Computed values

compound  space group  case  functional  remark  isotropic hyperfine coupling constant of ¹⁷⁷Hf [MHz]  dipolar ¹⁷⁷Hf hyperfine coupling constant T (A∥ = a_iso + 2T) [MHz]
monoclinic hafnium oxide  P21/c  complex formed by the O vacancy and a Nb-on-Hf substitution, charge -3, spin 1, on the O site with 3 Hf at a mean 2.08 Å, about C1 symmetry, nucleus: Hf with 7 O at 2.04 to 2.26 Å, 3.85 Å from the atom with the most spin  r2SCAN on HSE06 geometries  hardly checked against measurements for such a metal; the ground state is unsure; the isotropic part lacks core polarization  4.99  0.20